{"formula": "Ta3NbSe8", "sg": "R-3m", "xc": "r2SCAN+D3(BJ)", "unit-cell edge length a [Å]": 6.966, "length of lattice vector c [Å]": 19.24, "volumetric mass density [g/cm³]": 7.810, "average nearest-neighbor distance ⟨d_NN⟩ [Å]": 2.590}
{"formula": "In5P2AsSb2", "sg": "I-4m2", "xc": "DFT (r2SCAN)", "unit-cell edge length a [Å]": 4.394, "length of lattice vector c [Å]": 30.93, "volumetric mass density [g/cm³]": 5.308, "average nearest-neighbor distance ⟨d_NN⟩ [Å]": 2.666}
{"formula": "Bi2FeBa3O9", "sg": "P-3m1", "xc": "DFT (r2SCAN)", "unit-cell edge length a [Å]": 5.943, "length of lattice vector c [Å]": 7.306, "volumetric mass density [g/cm³]": 7.652, "average nearest-neighbor distance ⟨d_NN⟩ [Å]": 2.249, "shortest Fe–neighbor distance in the first coordination shell [Å]": 2.015, "longest center-to-vertex distance in the Fe coordination polyhedron [Å]": 2.015}
{"formula": "InAl2As3", "sg": "Imm2", "xc": "DFT (PBEsol)", "unit-cell edge length a [Å]": 4.110, "unit-cell edge length b [Å]": 12.32, "length of lattice vector c [Å]": 5.809, "volumetric mass density [g/cm³]": 4.444, "average nearest-neighbor distance ⟨d_NN⟩ [Å]": 2.481}
{"formula": "RhF3", "sg": "R-3c", "xc": "DFT (r2SCAN)", "unit-cell edge length a [Å]": 4.879, "length of lattice vector c [Å]": 13.63, "volumetric mass density [g/cm³]": 5.670, "average nearest-neighbor distance ⟨d_NN⟩ [Å]": 1.985, "mean interatomic distance between rhodium and its 6 nearest neighbouring atoms [Å]": 1.985, "experiment": "a = 4.873, c = 13.55 Å (RhF3 type)"}
{"formula": "Ca3SeC3", "sg": "P-6m2", "case": "biaxially strained by -1% in the (0001) plane", "xc": "hybrid DFT (HSE06)", "unit-cell edge length a [Å]": 4.044, "length of lattice vector c [Å]": 9.271, "volumetric mass density [g/cm³]": 2.976, "average nearest-neighbor distance ⟨d_NN⟩ [Å]": 2.116, "shortest C–neighbor distance in the first coordination shell [Å]": 1.325, "longest center-to-vertex distance in the C coordination polyhedron [Å]": 1.325}
{"formula": "Sn2S3Se", "sg": "P-1", "case": "biaxially strained by +1.6% in the (100) plane", "xc": "r2SCAN+D3(BJ)", "unit-cell edge length a [Å]": 6.429, "unit-cell edge length b [Å]": 7.517, "length of lattice vector c [Å]": 7.518, "volumetric mass density [g/cm³]": 4.632, "average nearest-neighbor distance ⟨d_NN⟩ [Å]": 2.607, "shortest Se–neighbor distance in the first coordination shell [Å]": 2.698}
{"formula": "KBrF2", "sg": "C2/m", "xc": "DFT (PBEsol)", "unit-cell edge length a [Å]": 7.408, "unit-cell edge length b [Å]": 4.303, "length of lattice vector c [Å]": 6.004, "volumetric mass density [g/cm³]": 2.801, "average nearest-neighbor distance ⟨d_NN⟩ [Å]": 2.148, "mean interatomic distance between bromine and its 2 nearest neighbouring atoms [Å]": 1.978}
{"formula": "ZnAuZr2", "sg": "P4/mmm", "xc": "DFT (PBEsol)", "unit-cell edge length a [Å]": 3.090, "length of lattice vector c [Å]": 7.720, "volumetric mass density [g/cm³]": 10.02, "average nearest-neighbor distance ⟨d_NN⟩ [Å]": 2.895}
{"formula": "Zn3Mg3S2Te4", "sg": "Cm", "xc": "DFT (r2SCAN)", "unit-cell edge length a [Å]": 18.48, "unit-cell edge length b [Å]": 4.267, "length of lattice vector c [Å]": 8.595, "volumetric mass density [g/cm³]": 4.254, "average nearest-neighbor distance ⟨d_NN⟩ [Å]": 2.519, "β (conventional cell) [deg]": 103.7}
{"formula": "SnHgPb2S4", "sg": "Pmm2", "xc": "DFT (r2SCAN)", "unit-cell edge length a [Å]": 4.093, "unit-cell edge length b [Å]": 5.877, "length of lattice vector c [Å]": 8.213, "volumetric mass density [g/cm³]": 7.245, "average nearest-neighbor distance ⟨d_NN⟩ [Å]": 2.835, "mean interatomic distance between lead and its 6 nearest neighbouring atoms [Å]": 2.961}
{"formula": "SnAg5", "sg": "P-62m", "case": "biaxially strained by +2% in the (0001) plane", "xc": "DFT (r2SCAN)", "unit-cell edge length a [Å]": 5.209, "length of lattice vector c [Å]": 4.764, "volumetric mass density [g/cm³]": 9.758, "average nearest-neighbor distance ⟨d_NN⟩ [Å]": 2.945, "shortest Ag–neighbor distance in the first coordination shell [Å]": 2.942, "longest center-to-vertex distance in the Ag coordination polyhedron [Å]": 3.042}
{"formula": "Ga3Sc2N5", "sg": "Imm2", "xc": "DFT (PBEsol)", "unit-cell edge length a [Å]": 3.274, "unit-cell edge length b [Å]": 16.65, "length of lattice vector c [Å]": 4.567, "volumetric mass density [g/cm³]": 4.922, "average nearest-neighbor distance ⟨d_NN⟩ [Å]": 1.979}
{"formula": "2H-SiC", "sg": "P6_3mc", "xc": "DFT (r2SCAN)", "unit-cell edge length a [Å]": 3.075, "length of lattice vector c [Å]": 5.048, "volumetric mass density [g/cm³]": 3.220, "average nearest-neighbor distance ⟨d_NN⟩ [Å]": 1.883, "shortest Si–neighbor distance in the first coordination shell [Å]": 1.883, "longest center-to-vertex distance in the Si coordination polyhedron [Å]": 1.897, "experiment": "a = 3.082, c = 5.039 Å (α, hexagonal), density 3.2 g/cm³ (2H wurtzite, single crystal, X-ray density, X-ray diffraction)"}
{"formula": "Zn2SiGeSe6", "sg": "R3", "case": "-0.75% uniaxial strain along [0001]", "xc": "r2SCAN+D3(BJ)", "unit-cell edge length a [Å]": 6.367, "length of lattice vector c [Å]": 18.54, "volumetric mass density [g/cm³]": 5.396, "average nearest-neighbor distance ⟨d_NN⟩ [Å]": 2.398, "shortest Si–neighbor distance in the first coordination shell [Å]": 2.468, "longest center-to-vertex distance in the Si coordination polyhedron [Å]": 2.475}
{"formula": "CuLaMgP2", "sg": "P3m1", "case": "biaxially strained by -2.4% in the (11-20) plane", "xc": "DFT (r2SCAN)", "unit-cell edge length a [Å]": 4.090, "length of lattice vector c [Å]": 6.757, "volumetric mass density [g/cm³]": 4.801, "average nearest-neighbor distance ⟨d_NN⟩ [Å]": 2.534, "shortest Cu–neighbor distance in the first coordination shell [Å]": 2.430, "longest center-to-vertex distance in the Cu coordination polyhedron [Å]": 2.527}